Simulation summary

crystal & space group & system & functional & remark & result \\
\hline
AlPdPt6 & P4/mmm & nickel replacing palladium (NiPd), 1-in-4 replacement & DFT-HSE06 & - & density of states within about 0.4 eV of the Fermi level 0.679 states/eV per atom \\
CoNiCu2 & R3m & neutral Cu-on-Ni antisite, 36-atom cell, from the pure elements & DFT-PBEsol & - & formation energy 0.20 eV \\
Sr3CaFe4O12 & Amm2 & K substituting for Sr (site 3 of 3), 1 in 6 & DFT-r2SCAN & doubtful: it includes the strain energy of another functional's geometry & substitution energy 4.40 eV \\
Ti3AlC & Cmcm & neutral Al interstitial, 30-atom cell, from the pure elements & DFT-PBEsol & - & formation energy 2.82 eV \\
Ag3Au13 & Amm2 & copper replacing silver (CuAg) (next to 2 Ag and 10 Au), 1-in-6 replacement & MS1 & doubtful: it includes the strain energy of another functional's geometry & substitution energy 0.13 eV \\
HgSnBi2 & R-3m & - & DFT-r2SCAN & - & density of states within about 0.2 eV of the Fermi level 0.545 states/eV per atom; mean Fermi velocity 10.37 10⁵ m/s \\
GaIr3Y2 & R-3m & zinc replacing gallium (ZnGa), 1-in-4 replacement & DFT-PBEsol & - & density of states within about 0.4 eV of the Fermi level 0.662 states/eV per atom \\
C15 Cr2Ti & - & silicon replacing chromium (SiCr), 1-in-16 replacement & DFT-r2SCAN & - & density of states within about 0.4 eV of the Fermi level 0.769 states/eV per atom \\
BrCoTe & C2/m & neutral cobalt interstitial (Co(i)), 36-site supercell, all Δμ = 0 relative to the elemental phases & DFT-r2SCAN & doubtful: it includes the strain energy of another functional's geometry & formation energy 1.52 eV \\
CoNi12Rh3 & P4/mmm & - & HISS & doubtful: the cell isn't fully relaxed & density of states within about 0.4 eV of the Fermi level 0.307 states/eV per atom; spin polarisation near the Fermi level -36.49 %; largest spin moment on one atom 1.984 μB \\
Ge2Si5Sn & I-42m & neutral vacant germanium site (VGe), 32-site supercell, all Δμ = 0 relative to the elemental phases & vdW-DF-cx & doubtful: it includes the strain energy of another functional's geometry & formation energy 3.20 eV \\
C7Ge6Hf & Imm2 & - & DFT-HSE06 & - & calculated band gap 2.08 eV \\
(100)-oriented Ir5Ti surface & Cmmm & film thickness 7.6 Å & optPBE-vdW & - & work function 5.18 eV \\
MoB (molybdenum monoboride) & - & film with its surfaces parallel to the (100) planes, thickness t ≈ 8 Å & vdW-DF3-opt2 & - & density of states within about 0.2 eV of the Fermi level 0.662 states/eV per atom \\
Ti2WMoC4 & R3m & (11-20) surface, 4.6 Å film & DFT (LDA) & doubtful: it includes the strain energy of another functional's geometry & surface energy 3.63 J/m² \\
BaCu2Si2Sr & - & film with its surfaces parallel to the (11-20) planes, approx. thickness 8 Å, Cs instead of the outermost Ba & AM05 & - & density of states within about 0.2 eV of the Fermi level 0.802 states/eV per atom \\
SnPbGe5Se5Te2 & Imm2 & - & DFT-r2SCAN & - & mean distance from Pb to its 4 nearest neighbours 2.992 Å \\
(11-20)-oriented AsIn4P3 surface & P3m1 & film thickness 10.5 Å & SOGGA & - & ionization potential 5.15 eV \\
As5Ga2In6P3 & P1 & - & DFT-r2SCAN & - & lattice constant a 4.179 Å; lattice constant b 7.247 Å; lattice constant c 14.53 Å \\
(110)-oriented AgCu3 surface & P4/mmm & film thickness 11.4 Å & HSE03 & doubtful & density of states within about 0.2 eV of the Fermi level 0.275 states/eV per atom \\
(100)-oriented Ag4Lu surface & I4/m & film thickness 9.9 Å & DFT-r2SCAN & - & mean distance to the nearest neighbour 2.861 Å; distance between the film's outermost nuclei 9.021 Å; shortest distance between two atoms 2.777 Å \\
Mg2NiOS3 & Amm2 & - & DFT-r2SCAN & - & mean distance from S to its 4 nearest neighbours 2.457 Å \\
NbW4CN4 & P3m1 & P substituting for N (site 3 of 4), 8.33% P & DFT-r2SCAN & - & density of states within about 0.4 eV of the Fermi level 0.388 states/eV per atom \\
Ba2O5W & Pnma & silver replacing tungsten (AgW), 1-in-4 replacement & optB88-vdW & doubtful: it includes the strain energy of another functional's geometry & substitution energy 12.56 eV \\
CdHg2Te3 & Pm & zinc replacing cadmium (ZnCd) (site 1 of 2), 1-in-4 replacement & optB88-vdW & doubtful: it includes the strain energy of another functional's geometry & substitution energy -0.02 eV \\
(001)-oriented AlInSe2 surface & C2/c & film thickness 12.3 Å & DFT-HSE06 & - & mean distance to the nearest neighbour 2.511 Å; distance between the film's outermost nuclei 11.13 Å; shortest distance between two atoms 2.264 Å \\
(110)-oriented MgTiZn2 surface & Fm-3m & film thickness 6.7 Å & mBEEF & doubtful: it includes the strain energy of another functional's geometry & surface energy 1.32 J/m² \\
BCaCo2P & I4mm & manganese replacing cobalt (MnCo), 1-in-10 replacement & PBEsol+DMFT & - & largest lasting moment of a d shell in the paramagnet 0.391 μB; largest instantaneous moment of a d shell 1.903 μB \\
NbSe3Ta2 & R32 & - & DFT-HSE06 & - & volume 17.3 Å³ per atom \\
Co2IrSc4 & R-3m & zinc replacing cobalt (ZnCo), 1-in-8 replacement & DFT (LDA) & doubtful: it includes the strain energy of another functional's geometry & substitution energy -0.26 eV \\
NpPt & Cmcm & - & DFT-HSE06 & - & net magnetic moment 2.05 μB per atom \\
L10 AuCu & P4/mmm & Sb substituting for Au, 1 in 16 & DFT-r2SCAN & - & mean distance from the doped site to its 12 nearest neighbours 2.802 Å; change in volume per atom 1.195 % \\